According to r2SCAN+rVV10, TbSn₃Bi₅ (#156) has a volume of 34.3 Å³ per atom.
At the DFT-r2SCAN level, the Co₄GaGe₃ (112̄0) surface (#146) shows a surface energy of 1.40 J/m².
At the DFT-r2SCAN level, CsSeO₂F (#62) shows a shear modulus of 12 GPa and a Young's modulus of 30 GPa.
According to r2SCAN+U, Ba₃Ni₂O₅ (#64) has a largest atomic moment of 1.46 μB, a magnetisation of 0.00 T and a lead of parallel spins over the best other order of -161 meV per magnetic atom.
According to r2SCAN+rVV10, the InSn₂Sb (101) surface (#59) has a work function of 4.32 eV.
According to DFT-PBEsol, orthorhombic Co₂P has a calculated band gap of 0.00 eV.
At the r2SCAN+U level, Ni₂SiO₅ (#2) (remark: the magnetic order is undecided) shows a largest atomic moment of 1.72 μB, a magnetisation of 0.03 T and a lead of parallel spins over the best other order of -1 meV per magnetic atom.
At the DFT-r2SCAN level, GaSi3 (R-3m) shows a formation energy of 0.13 eV per atom.
According to DFT-r2SCAN, Fe4Al4Ge (P4/m) has a bulk modulus of 98 GPa.
At the DFT-PBEsol level, Th₄CoPd₁₄In (#12) shows a volume of 17.2 Å³ per atom.
At the DFT-r2SCAN level, Ce₃EuErN₅ (#164) shows a volume of 15.9 Å³ per atom.
According to HSEsol, CsRb₅Te₃ (#62) has a volume of 45.6 Å³ per atom.